Computed values

| crystal | system | method | remark | per-cell gain in infrared absorption intensity, given as that of one equally tall line [km/mol] |
|---|---|---|---|---|
| bare Si(001)-2×1 | gain peak (mostly the symmetric Si-H stretch of SiH2 bonded to two Ge) in the infrared difference spectrum (after less before, reacting groups only, field normal to the surface, 20 cm-1 line width) of the step SiH2(g) → SiH2* (at the two atoms of one dimer (bare Ge and bare Ge)), computational cell 2.4 nm² in area | r²SCAN+rVV10 | not checked against measurements; this method's intensities are noisy on Si and Ge, and weak ones by twofold or more; the product may have lower forms | 44 |
| α-cristobalite SiO2(101) with 4.9 single silanols per nm² | gain peak (mostly the O-H stretch of weakly hydrogen-bonded OH bonded to Si) in the infrared difference spectrum (after less before, reacting groups only, field normal to the surface, 20 cm-1 line width) of the step O-H* + SiPh(OMe)3 → O-SiPh(OMe)2* + MeOH, 1.6 nm² cell | r²SCAN+rVV10 | not checked against measurements; the product may have lower forms | 6.9 |